Computed values

Mg₂SnS₃O in Cm, monoclinic, +1.8% shear strain between [001] and [010]
functional: HSE06 hybrid DFT
mean distance to the nearest neighbour: 2.233 Å
shortest distance from Sn to its first shell of neighbours: 2.172 Å
longest distance from Sn to its first shell of neighbours: 2.194 Å